Computed values

rev-vdW-DF2 predicts that Co(iPr-amd)2 adsorbed on Si-terminated CoSi2(111) precovered with 6.1 H per nm² (1.49 nm² cell, iPr-amd: N,N'-diisopropylacetamidinate) has a d(Co_ads–Si_surf), shortest of 2.34 angstrom, a nearest-neighbor distance from adsorbate Co to surface Co of 2.46 angstrom, a d(N_ads–Si_surf), shortest of 1.89 angstrom, a d$_{max}$(C-C) within the adsorbate of 1.54 angstrom, a longest C–N bond in the adsorbed species of 1.50 angstrom and a longest Co–N bond in the adsorbed species of 2.23 angstrom.